Simulation summary

## C13H12N2O4S2 (P-1)
r2SCAN+rVV10 shifted to the HSE06 gap results
absorption threshold for vertical transitions at α = 1 μm⁻¹: 3.19 eV
theoretical absorption onset relative to the band gap: 0.31 eV
absorption threshold for vertical transitions at α = 10 μm⁻¹: 4.28 eV
coefficient of direct absorption for 589 nm light: 0.00 per μm
photovoltaic efficiency limit of a 0.5 μm film from direct optical transitions: 2.2 %

## tetragonal Ga4MnCdS8 (P-4)
r²SCAN results
mh* (ab plane): 6.4 mₑ
hole mass parallel to the c-axis: 7.7 mₑ

## triclinic C26H18Br2Cl2CuN4O6S2 (P-1)
r2SCAN+rVV10 results
conduction-band effective mass: 11.00 mₑ

## rhombohedral Al2Au4MnMg (R-3m)
r²SCAN results
DOS(EF) (with SOC): 0.26 per eV per atom